DFT results

compound; system; theory; remark; Arrhenius E_a of the reaction from the adsorbed state at 250 °C [eV]; decadic logarithm of the rate coefficient in s⁻¹ for reaction out of the adsorbed state at 250 °C; log10 of the reverse rate constant in s⁻¹ at 250 °C; log10 of the reactive sticking probability at 250 °C
amorphous SiO2 with 4.1 OH per nm²; "reaction O-H* + AlMe2(OiPr) → O-AlMe2* + iPrOH (AlMe2(OiPr) = isopropoxodimethylaluminium) at a full inhibitor layer of (dimethylamino)trimethylsilane (bound by SiMe3(NMe2) + H* → SiC3H9* + C2H7N; 2.8 per nm²), less one molecule per cell,, 1.45 nm² cell, gas at 10 Pa"; transition-state theory on HSE06-D3(BJ)//r²SCAN+rVV10; "not checked against measurements; from a constrained structure, not a true saddle; one patch of a glass that a learned potential made; the slab has a lower form; the true top may be higher; with estimated vibrations"; 0.43; 8.9; 5.8; -0.7